Calculated properties

Compound & Symmetry & Case & Method & Remark & Result \\
\hline
TeO$_{3}$ (tellurium(VI) oxide) & Im$\bar{3}$, #204 & (110) facet & r2SCAN & may be polar & surface energy γ 1.4 J m-2 \\
FeNi2Pt2 & P4/m & (211) surface & r2SCAN & - & surface energy γ 1.9 J m-2 \\
AsTe$_{3}$(110) surface & Ia$\bar{3}$d, #230 & - & r²SCAN+rVV10 & - & work function Φ 4.7 eV \\
Co2BiYSe5 & No. 8 & - & r²SCAN+rVV10 & - & calculated direct band gap 1.15 eV \\